Computed values

N₂O(ad) on an Ir(111) slab preloaded with 1.9 C5H4Et groups per nm², 1.61 nm² cell / RPBE//rev-vdW-DF2 (remark: the same calculation in rev-vdW-DF2 missed its lab check on clean surfaces; the clean surface's cell may differ in width) / change in adsorption energy from the clean surface (positive if weaker) -0.08 eV